DFT results

Crystal  Space group  System  Method  Remark  Result
Ir2AsO5  C2/m  -  r2SCAN+rVV10  -  heat of formation -0.92 eV atom⁻¹
FeCo2B  Pnma  (001) surface  r²SCAN  -  surface energy 2.66 J m⁻²
Cu3VO5  P2/c  -  r2SCAN+U  the magnetic order is undecided  total magnetic moment per atom 0.00 Bohr magnetons per atom
Fe2AlSn  P4/nmm  -  r²SCAN  -  density ρ 6.58 g/cm3; E_compound − E_competing phases 111 meV per atom; cohesive energy Ec 4.10 eV atom⁻¹; D(EF) 0.58 per eV per atom
Ru2WO7  Cmmm  -  r2SCAN+rVV10  -  total magnetic moment per atom 0.00 Bohr magnetons per atom
ZrSiO4  I41/amd  -  r²SCAN  -  total magnetic moment per atom 0.00 Bohr magnetons per atom
NaMnTe2  R-3m  -  r²SCAN  -  maximum local moment m_max 4.17 μ_B; saturation magnetisation μ_0M_s 0.43 T; abs(P(EF)) 97 %; min(E_non-FM) − EFM 17.9 meV per magnetic atom
K5Ti2F13  Cm  -  r²SCAN  -  cell volume per atom 17.1 Å^3/atom
Zr6SnSi2  Immm  -  r²SCAN  -  total magnetic moment per atom 0.00 Bohr magnetons per atom
Co2Sc2Se5  R-3m  -  r2SCAN+rVV10  -  cell volume per atom 22.1 Å^3/atom
VSBr  P2_1/m  -  r2SCAN+rVV10  -  heat of formation -1.19 eV atom⁻¹
Co2PdZn2  P4_12_12  -  r²SCAN  -  cell volume per atom 12.8 Å^3/atom
V5GaSb2  I4/mcm  double counting: fixed, bands: pbesol, kelvin: 600  PBEsol+DMFT at 600 K with a fixed double counting, paramagnetic  -  DMFT spectral gap in the paramagnetic state 0.0 eV; DMFT mass renormalization 1.53; Sommerfeld constant per formula unit calculated within DMFT 26.1 mJ/(mol K²); maximum persistent local magnetic moment along one axis in the paramagnetic state (DMFT) 0.52 μ_B; largest unscreened (instantaneous) local moment along one axis within DMFT 2.08 μ_B
Mn2MoF7  C2221  (011) surface  r2SCAN+U  -  surface energy 0.68 J m⁻²
Ni2Cr2Se5  C2/m  -  r2SCAN+rVV10  the magnetic order is undecided  maximum local moment m_max 2.94 μ_B; saturation magnetisation μ_0M_s 0.43 T; abs(P(EF)) 87 %
Ti2Co3RhSn2  Pn-3m  (221) surface  r²SCAN  -  surface energy 2.16 J m⁻²